Computed values

crystal & space group & system & functional & remark & formation energy [eV] \\
\hline
indium aluminum nitride (In$_2$AlN$_3$) & P3m1, No. 156 & point defect Vac$_{\mathrm{In}}^{×}$ (site 3 of 4), 36-atom supercell, referenced to the pure elements & revTPSS & doubtful: it includes the strain energy of another functional's geometry & 5.93 \\
Ni$_4$Ti$_3$Ge$_2$Si$_2$ & C2/m, No. 12 & point defect Vac$_{\mathrm{Si}}^{×}$, 33-atom supercell, referenced to the pure elements & PET-OMAD-S (machine-learned potential) & - & 3.01 \\
Y-Ni compound Y$_8$Ni & P$\bar{6}$2m, No. 189 & point defect Vac$_{\mathrm{Y}}^{×}$ (13-fold site), 27-atom cell, Ni-rich growth conditions & r2SCAN meta-GGA & - & 1.71 \\
InGaP2 & P-4m2 & neutral P-on-In antisite (site 1 of 2), 32-atom cell, from the pure elements & HSE06 hybrid DFT & doubtful: it includes the strain energy of another functional's geometry & 2.46 \\
magnesium cobalt gallium carbide (MgCo$_6$GaC$_2$) & Fm$\bar{3}$m, No. 225 & point defect Vac$_{\mathrm{Ga}}^{×}$, 40-atom supercell, referenced to the pure elements & HSE06 hybrid DFT & doubtful: it includes the strain energy of another functional's geometry & 2.71 \\
Pt-Au compound PtAu$_{15}$ & P$\bar{6}$m2, No. 187 & point defect Vac$_{\mathrm{Au}}^{×}$ (site 4 of 5), 32-atom cell, Au-rich growth conditions & DFT (PBEsol) & - & 0.58 \\
ordered ScSe$_{0.8}$S$_{0.2}$ & I4/m, No. 87 & point defect Vac$_{\mathrm{Sc}}^{×}$ (next to 2 S and 4 Se), 30-atom supercell, referenced to the pure elements & HSE06 hybrid DFT & doubtful: it includes the strain energy of another functional's geometry & 0.72 \\
Ir2Rh9Pt & P4/mmm & neutral Rh vacancy (site 4 of 4), 48-atom cell, from the pure elements & MACE-MPA-0 (machine-learned potential) & - & 1.74 \\
thorium telluride (Th$_7$Te$_{12}$) & P$\bar{6}$, No. 174 & point defect Te$_{\mathrm{i}}^{×}$, 38-atom cell, Te-rich growth conditions & DFT (PBEsol) & - & 1.64 \\
Al$_2$GaP$_2$As & Cm, No. 8 & point defect Vac$_{\mathrm{P}}^{×}$ (next to 3 Al and 1 Ga), 36-atom supercell, referenced to the pure elements & r2SCAN meta-GGA & - & 4.60 \\
potassium sodium yttrium iodide (KNa$_2$YI$_6$) & R3, No. 146 & point defect H$_{\mathrm{i}}^{×}$, 30-atom supercell, referenced to the pure elements & optB88-vdW & doubtful: it includes the strain energy of another functional's geometry & 1.79 \\
Sc-Co-Al compound Sc$_2$CoAl$_3$ & P6$_3$/mmc, No. 194 & point defect Co$_{\mathrm{Sc}}^{×}$, 36-atom supercell, referenced to the pure elements & HSE06 hybrid DFT & doubtful: it includes the strain energy of another functional's geometry & -1.07 \\
Ga$_5$In$_2$P$_2$As$_5$ & Cm, No. 8 & point defect Vac$_{\mathrm{Ga}}^{×}$ (site 5 of 5), 42-atom supercell, referenced to the pure elements & DFT (PBEsol) & - & 3.18 \\
Pd-Cu-Bi compound Pd$_{14}$CuBi & Amm2, No. 38 & point defect Vac$_{\mathrm{Pd}}^{×}$ (site 3 of 7), 32-atom supercell, referenced to the pure elements & DFT (PBEsol) & - & 1.16 \\
Ir-Pt compound IrPt$_7$ & Fm$\bar{3}$m, No. 225 & point defect H$_{\mathrm{i}}^{×}$, 32-atom cell, Ir-rich growth conditions & r2SCAN+SOC & doubtful: it includes the strain energy of another functional's geometry & 0.68 \\
Zn$_3$MgS$_3$Te & Pm, No. 6 & point defect Vac$_{\mathrm{S}}^{×}$ (site 3 of 3), 32-atom supercell, referenced to the pure elements & HSE06 hybrid DFT & doubtful: it includes the strain energy of another functional's geometry & 3.87 \\
Rb$_2$GeAs$_2$ & Ibam, No. 72 & point defect Vac$_{\mathrm{As}}^{×}$, 30-atom supercell, referenced to the pure elements & r2SCAN meta-GGA & - & 1.78 \\
Ba-Sr-Zn compound BaSr$_2$Zn & C2/m, No. 12 & point defect Vac$_{\mathrm{Ba}}^{×}$, 32-atom supercell, referenced to the pure elements & HSE06 hybrid DFT & doubtful: it includes the strain energy of another functional's geometry & 1.59 \\
Cd4HgZnS6 & P3m1 & neutral Hg-on-S antisite (site 5 of 6), 36-atom cell, from the pure elements & r2SCAN meta-GGA & - & 4.13 \\
Mg2CuAs2O8 & P-1 & neutral O vacancy (site 4 of 4), 26-atom cell, from the pure elements & r2SCAN+rVV10 & doubtful: it includes the strain energy of another functional's geometry & 3.27 \\
calcium iridium boride (Ca$_2$IrB) & R3m, No. 160 & point defect Vac$_{\mathrm{B}}^{×}$, 28-atom supercell, referenced to the pure elements & HSE06 hybrid DFT & doubtful: it includes the strain energy of another functional's geometry & 1.11 \\
HfTaFe4 & P-3m1 & neutral Fe vacancy (site 3 of 3), 36-atom cell, from the pure elements & r2SCAN meta-GGA & - & 2.83 \\
scandium rhenium oxide (Sc$_6$ReO$_{12}$) & R$\bar{3}$, No. 148 & point defect He$_{\mathrm{i}}^{×}$, 38-atom supercell, referenced to the pure elements & r2SCAN meta-GGA & - & 1.26 \\
V3WMn4 & Pmmm & neutral Mn-on-V antisite (14-fold site), 32-atom cell, from the pure elements & MACE-MPA-0 (machine-learned potential) & - & 0.81 \\
W$_2$Nb$_2$Ge$_3$Si$_5$ & Pmm2, No. 25 & point defect Vac$_{\mathrm{Ge}}^{×}$ (site 3 of 3), 24-atom supercell, referenced to the pure elements & DFT (PBEsol) & - & 2.98 \\
La3Y3ScSe8 & R-3m & neutral Sc-on-Se antisite (5-fold site), 30-atom cell, from the pure elements & r2SCAN+SOC & doubtful: it includes the strain energy of another functional's geometry & 4.61 \\
Sr-Ag-In compound Sr$_3$Ag$_8$In$_3$ & C2/m, No. 12 & point defect Vac$_{\mathrm{In}}^{×}$ (next to 6 Ag and 2 In), 28-atom supercell, referenced to the pure elements & r2SCAN+SOC & doubtful: it includes the strain energy of another functional's geometry & 1.04 \\
ordered GaP$_{0.625}$As$_{0.375}$ & P1, No. 1 & point defect Vac$_{\mathrm{P}}^{×}$ (site 5 of 5), 32-atom supercell, referenced to the pure elements & PET-OMat-S (machine-learned potential) & - & 3.09 \\
Ti7Al & Fm-3m & neutral Al-on-Ti antisite (next to 2 Al and 10 Ti), 32-atom cell, Ti-rich & TM & doubtful: it includes the strain energy of another functional's geometry & -0.18 \\
Fe2Hf3Si4 & C2/m & neutral Fe vacancy, 36-atom cell, from the pure elements & MACE-MPA-0 (machine-learned potential) & - & 1.36 \\
tin platinum sulfide (Sn$_4$PtS$_{10}$) & P$\bar{3}$m1, No. 164 & point defect Vac$_{\mathrm{S}}^{×}$ (site 4 of 5), 45-atom supercell, referenced to the pure elements & rVV10 & - & 1.40 \\
PtCuPS2 & Cmc21 & neutral S vacancy (next to 2 Cu and 2 Pt), 30-atom cell, from the pure elements & HSE06 hybrid DFT & doubtful: it includes the strain energy of another functional's geometry & 2.02 \\